Simulation summary

## β-Ga2O3 (C2/m) with F on 1.11% of the O sites (6.3×10²⁰ cm⁻³), periodic array of neutral dopants, site beside 3 Ga (1 of them tetrahedral), at the undoped r2SCAN lattice, site symmetry m, no spin-orbit coupling
r²SCAN results
remark: not checked against measurements; another form is close in energy, and other methods may prefer it
ΔE_V on doping (host-core aligned): -0.019 eV
spectral weight retained by the valence band edge: 97 %
F contribution to the valence band maximum: 0.0 %
conduction-band shift ΔE_c relative to the undoped crystal, aligned at the host cores: -0.059 eV
CBM spectral weight: 99 %
F contribution to the conduction band minimum: 0.3 %